DFT results

[HSE] diamond cubic Si (Fd-3m), Ta_i defect, charge 0, spin 1/2, about C3v symmetry, nucleus: Si with 4 Si at 2.32 to 2.35 Å, 4.84 Å from the atom with the most spin (remark: sensitive to the k-mesh; the isotropic part lacks core polarization): ²⁹Si isotropic hyperfine coupling constant = -55.4 MHz, axial spin-dipolar term b of the ²⁹Si A-tensor (A∥ = a_iso + 2b) = -4.48 MHz
[r2SCAN on HSE06 geometries] 4H-SiC, F_C-N_i complex, 4H polytype, charge +1, spin 1/2, on the hexagonal site of C, about Cs symmetry, nucleus: Si with 4 C at 1.88 to 1.90 Å, 3.02 Å from the atom with the most spin, mean of 2 alike (remark: a lower, rearranged state exists; the isotropic part lacks core polarization): ²⁹Si isotropic hyperfine coupling constant = -2.25 MHz, axial spin-dipolar term b of the ²⁹Si A-tensor (A∥ = a_iso + 2b) = -0.87 MHz